orthorhombic Ca₂ThTe₂S₂ (space group #65); PBEsol+SOC (remark: doubtful: it includes the strain energy of another functional's geometry); energy of mixing from Ca2ThTe4 and Ca2ThS4 in the Cmmm structure 37.14 meV/atom